- H-covered Si(111) surface, apart from the reacting sites, reaction Si2H6(g) → Si2H5* + H* (dissociative adsorption) at two neighbouring top atoms (bare Si and bare Si), 1.15 nm² surface cell: rev-vdW-DF2//r2SCAN+rVV10 (remark: not checked against measurements) adsorption energy before reaction (negative if bound) -0.53 eV, reaction energy (from the separated reactants to the product) -2.63 eV
- (101) face of α-cristobalite (SiO2) bearing 4.9 single silanols (≡Si–OH) per square nanometre, reaction O-Zr(C5H5)(NMe2)2* + H → O-Zr(C5H5)(NMe2)(NMeCH2)* + H2 (hydrogen abstraction by a radical; following O-H* + ZrCp(NMe2)3 → O-Zr(C5H5)(NMe2)2* + HNMe2; the grafted Zr is bonded to one O of the surface), 1.63 nm² supercell: rev-vdW-DF2//r2SCAN+rVV10 (remark: not checked against measurements; no other adsorption site was searched) adsorption energy before reaction (negative if bound) -0.11 eV